Computed values

## V2GaC (P63/mmc), (10-10) surface
r2SCAN meta-GGA results
surface energy γ: 2.1 J m⁻²